Simulation summary

crystal & symmetry & system & theory & remark & result \\
\hline
monoclinic HfO2 & P2_1/c & substitutional Tc impurity at the Hf site, net magnetization 2 μB (q = -1), 1 μB (q = -2) & DD-r2SCAN & such values missed their lab check & relaxation energy in charge state -1, from the equilibrium geometry of charge state -2 0.92 eV; Huang–Rhys factor on the q = -1 potential energy surface, starting from the q = -2 structure 18; effective phonon energy ħΩ in charge state -1, along the -1/-2 configuration coordinate 45 meV; relaxation energy in charge state -2, from the equilibrium geometry of charge state -1 0.85 eV; Huang–Rhys factor on the q = -2 potential energy surface, starting from the q = -1 structure 17; effective phonon energy ħΩ in charge state -2, along the -1/-2 configuration coordinate 42 meV \\
beta-Si3N4 & P6_3/m & substitutional C impurity at the N site, N site in a shell of 3 Si, mean radius 1.73 Å, charge states 0 and -1 with net moments of 1 μB and 0 μB respectively, the -1 state being metastable & r²SCAN & such values missed their lab check & relaxation energy in charge state 0, from the equilibrium geometry of charge state -1 0.79 eV; Huang–Rhys factor on the q = 0 potential energy surface, starting from the q = -1 structure 9.7; effective phonon energy ħΩ in charge state 0, along the 0/-1 configuration coordinate 72 meV; relaxation energy in charge state -1, from the equilibrium geometry of charge state 0 0.83 eV; Huang–Rhys factor on the q = -1 potential energy surface, starting from the q = 0 structure 9.7; effective phonon energy ħΩ in charge state -1, along the 0/-1 configuration coordinate 77 meV \\
monoclinic ZnGaInO4 & P2/m & complex of a substitutional Sn impurity at the Ga site and a H interstitial defect, no cation disorder, net spin moment 1 μB in charge state +1 and 0 μB in charge state 0, charge state +1 being a metastable configuration & r²SCAN & one charge is never the lowest (negative U); the pair isn't bound at some charges; such values missed their lab check & relaxation energy in charge state +1, from the equilibrium geometry of charge state 0 0.75 eV; Huang–Rhys factor on the q = +1 potential energy surface, starting from the q = 0 structure 27; effective phonon energy ħΩ in charge state +1, along the +1/0 configuration coordinate 21 meV; relaxation energy in charge state 0, from the equilibrium geometry of charge state +1 1.17 eV; Huang–Rhys factor on the q = 0 potential energy surface, starting from the q = +1 structure 31; effective phonon energy ħΩ in charge state 0, along the +1/0 configuration coordinate 33 meV \\
alpha-quartz SiO2 & P3_221 & substitutional Se impurity at the O site, M_tot = 2 μ_B at q = +2, M_tot = 1 μ_B at q = +1, metastable state at q = +2 & DD-r2SCAN & such values missed their lab check & relaxation energy in charge state +2, from the equilibrium geometry of charge state +1 2.70 eV; relaxation energy in charge state +1, from the equilibrium geometry of charge state +2 1.71 eV \\